Calculated properties

| formula | space group | case | method | shortest S–S distance [Å] |
|---|---|---|---|---|
| Tl$_{12}$Li$_{3}$S$_{2}$F$_{13}$ | No. 1 | well-separated dopants | DFT-PBEsol | 4.759 |